DFT results

According to PBEsol on r²SCAN+rVV10 geometries, a freestanding anatase-phase (I41/amd) TiO$_{2}$ nanosheet with (001) faces and 3 cation layers (bare surfaces) (remark: not checked against measurements; these methods wrongly put other TiO2 phases below rutile) has an energy relative to the bulk rutile (P42/mnm) phase of 586.6 meV per cation and an energy of the crystal that it was cut from relative to the bulk rutile (P42/mnm) phase of -63.4 meV per cation.